Calculated properties

Compound  Space group  Method  Result
triclinic Pd7Au3In  P1, No. 1  DFT (r2SCAN)  In 5p orbital occupancy per atom 2.0; occupied In 5p band centre relative to E_F -3.74 eV
monoclinic K2Tl2SnO6  C2/m, No. 12  DFT (r2SCAN)  Sn 5s orbital occupancy per atom 0.7; tin 5s band centre (filled states only, valence band top at zero) -5.63 eV; Sn 5p orbital occupancy per atom 0.9; tin 5p band centre (filled states only, valence band top at zero) -3.07 eV; O 2p orbital occupancy per atom 5.0; oxygen 2p band centre (filled states only, valence band top at zero) -1.72 eV
Ho4OsBr4  C2/c  r2SCAN+rVV10  Ho 5d orbital occupancy per atom 1.9; holmium 5d band centre (filled states only, valence band top at zero) -2.71 eV; Os 5d orbital occupancy per atom 6.9; osmium 5d band centre (filled states only, valence band top at zero) -2.44 eV; Br 4p orbital occupancy per atom 5.3; bromine 4p band centre (filled states only, valence band top at zero) -5.67 eV
tetragonal Y2RuCu  P4/mmm, No. 123  DFT (r2SCAN)  Y 4d orbital occupancy per atom 2.1; occupied Y 4d band centre relative to E_F -2.11 eV; Ru 4d orbital occupancy per atom 7.5; occupied Ru 4d band centre relative to E_F -1.87 eV; Cu 3d orbital occupancy per atom 9.7; occupied Cu 3d band centre relative to E_F -3.16 eV
SrRh3Si2  Imma  DFT (r2SCAN)  Rh 4d orbital occupancy per atom 8.5; occupied Rh 4d band centre relative to E_F -2.63 eV; Si 3p orbital occupancy per atom 2.8; occupied Si 3p band centre relative to E_F -3.83 eV
monoclinic C2H8NO6P  P2_1/c, No. 14  r2SCAN+rVV10  O 2p orbital occupancy per atom 4.9; oxygen 2p band centre (filled states only, valence band top at zero) -2.89 eV; N 2p orbital occupancy per atom 3.9; nitrogen 2p band centre (filled states only, valence band top at zero) -6.52 eV
enargite-type Cu3SbS4  -  DFT (r2SCAN)  Cu 3d orbital occupancy per atom 9.7; occupied Cu 3d band centre relative to E_F -2.35 eV; Sb 5s orbital occupancy per atom 1.5; occupied Sb 5s band centre relative to E_F -11.24 eV; Sb 5p orbital occupancy per atom 2.5; S 3p orbital occupancy per atom 4.8
rhombohedral InTi4Se8  R-3m, No. 166  r2SCAN+rVV10  In 5s orbital occupancy per atom 1.5; occupied In 5s band centre relative to E_F -4.27 eV; In 5p orbital occupancy per atom 1.3; Ti 3d orbital occupancy per atom 2.7; occupied Ti 3d band centre relative to E_F -3.02 eV; Se 4p orbital occupancy per atom 4.5
trigonal YZr2N3  P-3m1, No. 164  DFT (r2SCAN)  Y 4d orbital occupancy per atom 1.6; occupied Y 4d band centre relative to E_F -4.03 eV; Zr 4d orbital occupancy per atom 2.4; occupied Zr 4d band centre relative to E_F -4.21 eV; N 2p orbital occupancy per atom 4.1; occupied N 2p band centre relative to E_F -4.74 eV
monoclinic Yb2ScTaO6  P2_1/c, No. 14  DFT (r2SCAN)  Ta 5d orbital occupancy per atom 2.5; tantalum 5d band centre (filled states only, valence band top at zero) -7.21 eV; O 2p orbital occupancy per atom 4.9; oxygen 2p band centre (filled states only, valence band top at zero) -5.99 eV
orthorhombic TcI2F2  Immm, No. 71  r2SCAN+rVV10  Tc 4d orbital occupancy per atom 5.3; technetium 4d band centre (filled states only, valence band top at zero) -3.23 eV; I 5p orbital occupancy per atom 4.9; iodine 5p band centre (filled states only, valence band top at zero) -2.68 eV; F 2p orbital occupancy per atom 5.6; fluorine 2p band centre (filled states only, valence band top at zero) -4.22 eV
GaGe2Si  I-42d  DFT (r2SCAN)  Ge 4p orbital occupancy per atom 2.7; occupied Ge 4p band centre relative to E_F -2.80 eV; Si 3p orbital occupancy per atom 2.6; occupied Si 3p band centre relative to E_F -3.36 eV
monoclinic Tl2SrUS4  P2/m, No. 10  r2SCAN+rVV10  S 3p orbital occupancy per atom 4.7; sulfur 3p band centre (filled states only, valence band top at zero) -2.81 eV
rhombohedral Ba2Au17  R-3m, No. 166  DFT (r2SCAN)  Ba 5p orbital occupancy per atom 6.0; occupied Ba 5p band centre relative to E_F -13.62 eV; Au 5d orbital occupancy per atom 9.8; occupied Au 5d band centre relative to E_F -4.34 eV
orthorhombic RbGdNiO3  Cmcm, No. 63  r2SCAN+U  Rb 4p orbital occupancy per atom 6.0; rubidium 4p band centre (filled states only, valence band top at zero) -10.49 eV; Gd 5d orbital occupancy per atom 1.3; gadolinium 5d band centre (filled states only, valence band top at zero) -2.79 eV; Gd 4f orbital occupancy per atom 7.1; gadolinium 4f band centre (filled states only, valence band top at zero) -2.39 eV
C16H14N8S2  P21/c  r2SCAN+rVV10  S 3p orbital occupancy per atom 3.9; sulfur 3p band centre (filled states only, valence band top at zero) -3.00 eV
tetragonal Ce2Ni3CuSi4  P-4m2, No. 115  DFT (r2SCAN)  Cu 3d orbital occupancy per atom 9.6; occupied Cu 3d band centre relative to E_F -3.72 eV; Si 3p orbital occupancy per atom 2.9; occupied Si 3p band centre relative to E_F -3.29 eV
orthorhombic PtSi2  Pnnm, No. 58  DFT (r2SCAN)  Pt 5d orbital occupancy per atom 8.9; occupied Pt 5d band centre relative to E_F -4.69 eV; Si 3p orbital occupancy per atom 2.7; occupied Si 3p band centre relative to E_F -3.99 eV
tetragonal Mg3PdAu2  P4/mmm, No. 123  DFT (r2SCAN)  Pd 4d orbital occupancy per atom 9.7; occupied Pd 4d band centre relative to E_F -3.11 eV; Au 5d orbital occupancy per atom 9.8; occupied Au 5d band centre relative to E_F -5.07 eV
monoclinic Na5InSe4  P2_1/m, No. 11  r2SCAN+rVV10  In 5s orbital occupancy per atom 1.0; indium 5s band centre (filled states only, valence band top at zero) -5.47 eV; In 5p orbital occupancy per atom 1.7; Se 4p orbital occupancy per atom 5.1; selenium 4p band centre (filled states only, valence band top at zero) -1.23 eV
hexagonal LaGa2  P6/mmm, No. 191  DFT (r2SCAN)  La 5d orbital occupancy per atom 2.0; occupied La 5d band centre relative to E_F -1.73 eV; La 4f orbital occupancy per atom 0.1; occupied La 4f band centre relative to E_F -1.46 eV; Ga 4s orbital occupancy per atom 1.0; occupied Ga 4s band centre relative to E_F -6.66 eV
cubic PdV4Se8  F-43m, No. 216  DFT (r2SCAN)  Pd 4d orbital occupancy per atom 9.0; occupied Pd 4d band centre relative to E_F -2.73 eV; V 3d orbital occupancy per atom 3.7; occupied V 3d band centre relative to E_F -2.14 eV; Se 4p orbital occupancy per atom 4.5; occupied Se 4p band centre relative to E_F -3.29 eV
cubic Fr2NpBr6  Fm-3m, No. 225  r2SCAN+U  Np 6d orbital occupancy per atom 2.3; Np 5f orbital occupancy per atom 3.8; neptunium 5f band centre (filled states only, valence band top at zero) -0.75 eV; Br 4p orbital occupancy per atom 5.4; bromine 4p band centre (filled states only, valence band top at zero) -1.10 eV
La3PtSb  Pnma  r2SCAN+rVV10  Sb 5s orbital occupancy per atom 1.5; occupied Sb 5s band centre relative to E_F -9.28 eV; Sb 5p orbital occupancy per atom 3.7; occupied Sb 5p band centre relative to E_F -2.49 eV